DFT results

With HSE, we obtain for O vacancy with 2 added F atoms near the amorphous ZrO2/amorphous SiO2 interface (1.2 Å deep in a-ZrO2, measured from interface 1) (remark: one site in one model; shallow levels aren't counted) a charge state stable throughout the band gap of amorphous ZrO2 of 0.00 e.
With LAK on r²SCAN geometries, we obtain for MgZnO2 (Pmc2₁) containing 6.6×10²⁰ cm⁻³ F dopants on O sites (F occupancy of 1.56% of the O sites) (ordered alloy, periodic array of neutral dopants, site beside 2 Mg and 2 Zn, at the undoped r2SCAN lattice, site symmetry m, no spin-orbit coupling) (remark: not checked against measurements; another form is close in energy, and other methods may prefer it) an EF − EC of 0.724 eV.
With r²SCAN on r²SCAN+rVV10 geometries, we obtain for a C atom (in a molecule with no bond to the surface; bonded to 3 H and C; one of 2 alike) of intact adsorbed Ru(EtCp)2 on amorphous Si3N4 with 4.3 NH2 and 4.3 NH per nm² (coverage 0.86 per nm²) (remark: one small patch, and a learned potential made the glass; the surface is metastable, as it has a lower form) a ground-state QTAIM charge of C of 0.05 e, a final-state Bader charge of C, including the core-hole charge of -1.10 e, an increase in the adsorbate's Bader electron population with the core hole (an overestimate of the charge transfer) of 0.06 and an initial-state C 1s CLS range over like atoms (max − min) of 0.14 eV.
Calculations on a single Sc dopant replacing a host atom 4.0 Å under the Rh(110) surface with r²SCAN+rVV10 on rescaled rev-vdW-DF2 geometries (remark: the same calculation in rev-vdW-DF2 missed its lab check on pure metals; reference state: run without spin, though it may be magnetic) yield a segregation energy E_seg with respect to the same type of site at a depth of 5.2 Å (negative if this site is favoured) of -0.13 eV.